Compound & Symmetry & System & Functional & Remark & Result \\
\hline
MoNCl4* + H* → MoNCl3* + HCl* on the Mo/N-terminated β-Mo2N(001) surface & - & - & optB88-vdW//rev-vdW-DF2 & this method puts whole depositions too far uphill & reaction energy (each species adsorbed separately) 0.87 eV \\
amorphous In-Zn-O with In:Zn = 1:5 & - & O atom (bonded to 5 Zn; 2.96 Å from the defect) at interstitial H (charge +1; as a hydroxyl; nearest metals Zn at 2.4 Å, Zn at 2.5 Å, Zn at 2.5 Å, Zn at 2.6 Å and Zn at 2.7 Å) & r2SCAN & such values missed their lab check; a learned potential made the glass; includes a lasting rearrangement of the glass & quadrupole coupling C_Q of ¹⁷O -1.80 MHz; field-gradient asymmetry η 0.32 \\
the gas-phase ion-pair formation e⁻ + Rh(acac)(C2H4) → Rh(C2H4)⁺ + acac⁻ + e⁻ & - & acac: acetylacetonato & r2SCAN-D4//ωB97X-D3(BJ) & not checked against measurements & thermochemical threshold energy at 0 K 8.09 eV \\
cleavage of Pt(CH2CHCH2)2* into Pt(CH2CHCH2)* and CH2CHCH2* on PtSi(011) terminated by Si (axis convention b < a < c) & - & - & harmonic transition-state theory on rev-vdW-DF2 & this method missed its lab check on barriers & log10 of the forward rate constant in s⁻¹ (200 °C) 7.4; log10 of the forward rate constant in s⁻¹ (300 °C) 8.4; log10 of the forward rate constant in s⁻¹ (400 °C) 9.1; log10 of the backward rate constant in s⁻¹ (300 °C, per site at unit coverages) 7.2; log10 of the reaction probability per collision from the gas (300 °C) 0.0 \\
Ne + Pd system (two neutral atoms in free space) & - & state: lowest found, energy reference: free atoms & scalar-relativistic PBE0 & not checked against measurements & interaction energy (1.8 Å apart) 1.836 eV; interaction energy (2 Å apart) 0.783 eV; interaction energy (2.2 Å apart) 0.345 eV; interaction energy (2.4 Å apart) 0.153 eV; interaction energy (2.6 Å apart) 0.064 eV \\
gas-phase dissociative ionization e⁻ + PMe2(NHtBu) → PMe2⁺ + NHtBu + 2 e⁻ & - & - & ωB97M-V//ωB97X-D3(BJ) & not checked against measurements & thermochemical threshold energy at 0 K 11.05 eV \\
vitreous Si2N2O & - & reaction Si-O + H2O → Si-OH + H-O of one molecule with one Si-O bond, site selected as typical, Si–O distance 1.61 Å, first shell of 3 O and 1 N for the attacked Si and 2 Si for the leaving O, Si–O–Si = 122° & r2SCAN on r2SCAN+rVV10 geometries & not checked against measurements; a learned potential made the glass & energy of the molecule beside the bond before it reacts (relative to the free gas and the empty glass) 0.05 eV \\
amorphous mixed oxide of indium, gallium and zinc in the atomic proportions 10:1:1 & - & O atom (of a hydroxyl; neighbours In at 2.24 Å (which has 5 O), In at 2.29 Å (6 O), In at 2.34 Å (6 O); H at 0.974 Å; 0.97 Å from the defect) at interstitial H (charge +1; as a hydroxyl; nearest metals In at 2.6 Å, In at 2.7 Å, In at 2.8 Å, Ga at 3.0 Å and In at 3.2 Å), spectrum broadened by 1 eV, photon energies calibrated using the experimental ZnO peak & LAK with a full core hole on r2SCAN geometries & not checked against measurements; a learned potential made the glass & peak cross-section of the O K-edge absorption (1st of 2 peaks) 1.85 Mb; peak cross-section of the O K-edge absorption (2nd of 2 peaks) 0.62 Mb \\
tetragonal intermetallic Zr2Ni2In & P4/mbm & r2SCAN-relaxed structure & r2SCAN & - & mean Fermi velocity 4.08 ×10⁵ m/s \\
nonpolar orthorhombic Pbcn HfO2 co-doped with 3.12% Nb on the cation sublattice and 1.56% N on the anion sublattice & - & relaxed lattice parameters and positions (zero stress), one Hf31NbO63N SQS, no configurational averaging & r2SCAN+rVV10 & not checked against measurements & energy relative to the polar Pca21 phase 59.9 meV per formula unit \\
amorphous InGaZnO4 generated with a cooling rate of 3 K/ps & - & O atom (neighbours Ga at 1.83 Å (which has 4 O), Ga at 1.87 Å (5 O), In at 2.22 Å (5 O); 3.32 Å from the defect) at an O vacancy (charge 0; the missing O was bonded to 2 In and 1 Zn; nearest metals In at 1.8 Å, In at 1.9 Å, Zn at 2.0 Å, Ga at 3.0 Å and Zn at 3.4 Å) & r2SCAN with half a core hole & such values missed their lab check; a learned potential made the glass & shift of the onset of the O K-edge absorption (relative to the same atom without the defect) -0.92 eV; shift of the centroid of the O K-edge absorption (relative to the same atom without the defect) 0.07 eV \\
hydroxylated monoclinic HfO2(-111), with 2.3 terminal OH and 2.3 bridging OH per nm² & - & N atom (bonded to N) of intact adsorbed N2O, coverage 0.76 per nm² & r2SCAN ΔSCF on r2SCAN+rVV10 geometries & not checked against measurements & initial-state part of the N 1s shift (relative to N bonded to N in gaseous N2O) 0.68 eV \\
cubic ruthenium aluminide & Pm-3m & under uniaxial compression along [110], all other stress components relaxed & r2SCAN & run without spin, though a magnetic state lies lower at the highest stress & volume change (at 0.8% compressive strain) -0.4 %; volume change (at 2% compressive strain) -0.9 %; volume change (at 4% compressive strain) -1.7 %; volume change (at 6% compressive strain) -2.4 %; volume change (at 8% compressive strain) -3.0 %; volume change (at 10% compressive strain) -3.3 % \\
gaseous n-C4H10 & - & name: butane & binary-encounter-Bethe (BEB) theory on Hartree-Fock orbitals with an ωB97M-V threshold & not checked against measurements & total electron-impact ionization cross section at 100 eV 11.0 Å²; total electron-impact ionization cross section at 200 eV 8.69 Å²; total electron-impact ionization cross section at 500 eV 5.06 Å²; total electron-impact ionization cross section at 1000 eV 3.06 Å² \\
free-standing Hf0.5Zr0.5O2 slab (parent phase: non-polar orthorhombic Pbcn, orientation: (001), cation layers: 6) & - & pristine surface, alternating planes of hafnium and zirconium, indexed using lattice parameters 5.0, 5.7 and 5.2 Å & HSE06 on r2SCAN+rVV10 geometries & this method missed its lab check; the k-mesh can miss a band edge & ionisation energy (from the bulk band edge, mean of both faces) 8.25 eV \\
Re + Pt system (two neutral atoms in free space) & - & energy: CM frame, scattering: classical, potential: repulsive part, state: lowest found & scalar-relativistic r2SCAN & not checked against measurements & momentum-transfer cross section (at 100 eV) 5.30 Å²; momentum-transfer cross section (at 300 eV) 3.63 Å²; momentum-transfer cross section (at 1000 eV) 2.21 Å²; momentum-transfer cross section (at 3000 eV) 1.31 Å² \\